At the rev-vdW-DF2 level, the Mo(PF$_{3}$)$_{6}$/HCHO process for Mo, Mo(PF$_{3}$)$_{6}$(g) + 18 HCHO(g) → Mo(s) + 18 CO(g) + 6 PH$_{3}$(g) + 18 HF(g) (remark: this method missed its lab check, putting depositions too far uphill) shows an electronic reaction energy of 18.92 eV, a reaction free energy with each gas at 1 bar (200 °C) of 0.75 eV, a reaction free energy with each gas at 1 bar (300 °C) of -2.62 eV and a reaction free energy with each gas at 1 bar (400 °C) of -6.00 eV.

According to r2SCAN+rVV10//rev-vdW-DF2, the reaction Ru(PF3)5(g) + 15 HCHO(g) → Ru(s) + 15 CO(g) + 5 PH3(g) + 15 HF(g) (remark: this method missed its lab check, putting depositions too far uphill) has an electronic reaction energy of 17.41 eV, a reaction free energy with each gas at 1 bar (200 °C) of 2.47 eV, a reaction free energy with each gas at 1 bar (300 °C) of -0.30 eV and a reaction free energy with each gas at 1 bar (400 °C) of -3.07 eV.